Simulation summary

Task: estimate the r²SCAN+rVV10 result for (0001)-oriented wurtzite Al0.67Sc0.33N between short-circuited titanium-terminated TiN(111) electrodes (8 cation planes thick, ordered alloy with zigzag chains of the rarer cation, rock-salt TiN strained to fit the film, abrupt single-domain model, polarized from bottom to top, with one added H atom in the layer of cation plane 7 from the bottom, one per 55 Å², neutral cell, planes counted from the interface that the polarization points away from) (remark: not checked against measurements; the electrode is strained by up to 5.6%).
Answer: out-of-plane polar displacement of cations relative to anions in cation layer 1 0.61 Å, out-of-plane polar displacement of cations relative to anions in cation layer 2 0.50 Å, out-of-plane polar displacement of cations relative to anions in cation layer 3 0.51 Å, out-of-plane polar displacement of cations relative to anions in cation layer 4 0.52 Å, out-of-plane polar displacement of cations relative to anions in cation layer 5 0.51 Å and out-of-plane polar displacement of cations relative to anions in cation layer 6 0.50 Å

Q: What does r²SCAN+rVV10 give for the short-circuited Rh/PbZr0.5Ti0.5O3/Rh heterostructure (tetragonal P4mm film, all layers (001)-oriented) (16 cation planes thick, ending in (Zr,Ti)O2 below and PbO above, ordered alloy, fcc Rh strained to fit the film, single domain, polarized away from the top interface, planes counted from the interface that the polarization points away from) (remark: not checked against measurements; the electrode is strained by up to 6.0%; an interface reacted)?
A: The out-of-plane polar displacement of cations relative to anions in cation layer 1 is 0.89 Å, the out-of-plane polar displacement of cations relative to anions in cation layer 2 is 0.38 Å, the out-of-plane polar displacement of cations relative to anions in cation layer 3 is 0.44 Å, the out-of-plane polar displacement of cations relative to anions in cation layer 4 is 0.34 Å, the out-of-plane polar displacement of cations relative to anions in cation layer 5 is 0.46 Å and the out-of-plane polar displacement of cations relative to anions in cation layer 6 is 0.34 Å.